According to r2SCAN, LiMgAlF₆ (P2, #3) has a formation energy of -3.71 eV/atom.